{"formula": "CoNi2S4", "sg": "No. 141", "xc": "PW91", "electronic DOS in a window of about ±0.4 eV centered on the Fermi energy [states/eV per atom]": 0.558}
{"formula": "CdZn2S2Se", "sg": "No. 156", "xc": "PBEsol", "atomic volume [Å3/atom]": 22.0}
{"formula": "SnSb2S2Te2", "sg": "No. 160", "case": "freestanding sheet, 1 layer", "xc": "optB88-vdW", "energy of cleavage [J/m2]": 0.40}
{"formula": "Al2GaAs3", "sg": "I-4m2", "case": "(100) surface, 8.0 Å film", "xc": "PBE", "surface energy γ [J/m2]": 0.66}
{"formula": "PtNiGa2(110)", "sg": "No. 123", "case": "4.2 Å film", "xc": "PBEsol", "calculated energy band gap [eV]": 0.00}
{"formula": "Ag9GaSn2", "sg": "No. 164", "xc": "LDA", "remark": "doubtful: it includes the strain energy of another functional's geometry", "ΔE_mix vs. Pm-3m Ag3Ga and Pm-3m Ag3Sn [meV/atom]": 10.89}
{"formula": "MnFe2Co2", "sg": "No. 44", "xc": "PBEsol", "remark": "doubtful", "cell length a [Å]": 2.427, "b-axis length [Å]": 3.450, "unit cell dimension c [Å]": 12.17}
{"formula": "ordered In0.75Ga0.25N", "sg": "No. 160", "case": "neutral Li at an interstitial site, 32-atom cell, from the pure elements", "xc": "PET-OMat-S+D3(BJ) (machine-learned potential)", "ΔE_f [eV]": -0.57}